Crystal & System & Theory & Remark & Relative stacking energy (AbA BcB set to zero) [meV per unit cell] \\
\hline
bilayer of H-MoSeTe (Se-Mo-Te from the bottom) in AbA CaC stacking & stacking listed bottom to top, anions in uppercase & HSE06-D3(BJ) on r²SCAN+rVV10 geometries & not checked against measurements; sensitive to the layer spacing, which this method didn't relax & 14.74 \\